{"compound": "heavily tellurium-doped 3C-SiC (F-43m) with 1.56% carbon-site substitution (7.6×10²⁰ cm⁻³)", "system": "periodically doped with neutral impurities, r2SCAN cell parameters from before doping, excluding SOC", "method": "TASK on r2SCAN geometries", "remark": "not checked against measurements", "Fermi level relative to the conduction band minimum of the undoped host at the same electron concentration with a jellium background [eV]": 0.691}
{"compound": "adatom of H on free-standing monolayer WS2 (2H) under 4% biaxial tension", "method": "r2SCAN+rVV10", "remark": "depends on the cell's size; the carrier is lower when delocalised; the same atoms are lower as another defect; such values missed their lab check", "transition level ε(0/−) measured from the VBM [eV]": 1.54, "transition level ε(0/−) measured down from the CBM [eV]": -0.52, "absolute (0/-1) transition level (vacuum level = 0) [eV]": -4.15}
{"compound": "gas-phase dissociation WCl5(NEtMe)⁻ → WCl5⁻ + NEtMe", "method": "ωB97M-V//ωB97X-D3(BJ)", "remark": "not checked against measurements; far from the other functionals", "energy change on dissociation at 0 K [eV]": 2.26}
{"compound": "(100) TiO2/ZrO2 SL (anatase)", "system": "1 and 1 cation planes in turn, stress-free, space group P21/m, the ideal anatase cell's axes", "method": "DFT-LDA", "remark": "the same calculation in r2SCAN+rVV10 missed its lab check", "soft-mode frequency (E ∥ a) [cm-1]": 161, "soft TO mode frequency for E ∥ b [cm-1]": 50, "c-axis soft-mode frequency [cm-1]": 283, "soft-mode fraction of the ionic dielectric constant along a": 0.18, "Δε_soft/ε_ion along b": 0.23, "fractional soft-mode contribution to ε_ion along c": 0.12}
{"compound": "MoBr4 + 4/3 (CH3)2NNH2 → Mo + 4/3 CH3NCH2 + 2/3 N2 + 4 HBr (Mo solid, all other species in the gas phase)", "method": "RPBE//rev-vdW-DF2", "remark": "this method missed its lab check, putting depositions too far uphill", "reaction energy (electronic) [eV]": 1.32, "reaction Gibbs energy at 200 °C with all gaseous species at partial pressures of 1 bar [eV]": -1.64, "reaction Gibbs energy at 300 °C with all gaseous species at partial pressures of 1 bar [eV]": -2.13, "reaction Gibbs energy at 400 °C with all gaseous species at partial pressures of 1 bar [eV]": -2.63}
{"compound": "initially bare InP(110), after adsorbing 6.1 HCl per nm²", "system": "1.47 nm² cell", "method": "r2SCAN+rVV10", "remark": "a rebuilt layer, which a real surface needn't reach", "average Bader charge, before surface modification, on surface P atoms that receive 1 added H [e]": -0.86, "mean Bader charge of surface P bonded to 1 added H, after modification [e]": -0.13, "mean d(P–In) of intact back bonds, pre-modification, surface P receiving 1 added H [Å]": 2.535, "avg. P-In back bond length, modified surface, intact bonds, surface P with 1 added H [Å]": 2.544}
{"compound": "4H-carborundum", "system": "Ga substitutional on Si, energetically preferred configuration in each charge state", "method": "HSE", "remark": "not checked against measurements", "relaxation volume of the defect with charge 0 [Å³]": 4.4, "formation energy sensitivity to equibiaxial tensile strain in the (001) plane for the defect with charge 0, ∂E_form/∂ε [meV/%]": -84, "lowest slope of formation energy vs. tensile strain among defect orientations, uniaxial stress along [100], charge 0 [meV/%]": -77, "strain derivative of the defect formation energy for uniaxial stress along [100] (tensile strain positive), charge state 0, maximum over defect orientations [meV/%]": -11}
{"compound": "pair of neutral K and In atoms in vacuum", "system": "lowest-energy state found, with respect to the isolated atoms", "method": "scalar-relativistic r2SCAN", "remark": "not checked against measurements", "interaction potential at an internuclear distance of 1.2 Å [eV]": 69.13, "interaction potential at an internuclear distance of 1.3 Å [eV]": 47.98, "interaction potential at an internuclear distance of 1.4 Å [eV]": 33.41, "interaction potential at an internuclear distance of 1.5 Å [eV]": 23.37, "interaction potential at an internuclear distance of 1.6 Å [eV]": 16.44, "interaction potential at an internuclear distance of 1.8 Å [eV]": 8.254}